According to r2SCAN meta-GGA, Pd2AuSn2 (space group P-3m1) has a mean Bader basin volume (Pd) of 18.3 Å³, a mean Bader basin volume (Au) of 21.5 Å³ and a mean Bader basin volume (Sn) of 20.3 Å³. At the r2SCAN meta-GGA level, SrVO2(PO4) (space group P2_1/c, monoclinic) shows an electron mass (along b) of 9.8 m_e, an electron mass (at 41° from a) of 11 m_e and an electron mass (at 41° from the normal to the ab plane) of 22 m_e.